HfRuI2Br4 (C2/m, No. 12)
functional: HSE06+D3
theoretical density: 5.335 g cm⁻³
mean nearest-neighbour distance: 2.589 Å
unit-cell parameter a: 7.246 Å
b: 11.86 Å
c-axis lattice parameter: 6.180 Å
lattice parameter β (conventional cell): 92.05 deg